Simulation summary

α-cristobalite SiO2 (101) with silanol number αOH = 4.9 nm⁻² (single silanols), Si atom (in a molecule with no bond to the surface; bonded to N and 3 C) of intact adsorbed SiMe3(NMe2), coverage 0.61 per nm² | PBEsol ΔSCF on r2SCAN+rVV10 geometries (remark: not checked against measurements) | Si 2p3/2 core-electron binding energy shift (ΔCEBE) from Si attached to N and 3 C in an isolated Me3SiNMe2 molecule: 0.22 eV